Task: estimate the DFT-r2SCAN result for Chevrel-phase KMo6S8(10-11) surface (terminated by a half-occupied layer of K over S).
Answer: work function 4.11 eV

Task: estimate the DFT-r2SCAN result for the (001) surface of YScSb (P4/nmm) (ending in Y over Sb).
Answer: work function 2.62 eV

Task: estimate the DFT-r2SCAN result for orthorhombic Ti3VN4(110) surface (#65) (terminated by a half-occupied layer of TiV over 2 N).
Answer: work function 3.35 eV

Task: estimate the DFT-r2SCAN result for tetragonal CuGa2S4(111) surface (#111) (terminated by S over 3 S).
Answer: work function 6.04 eV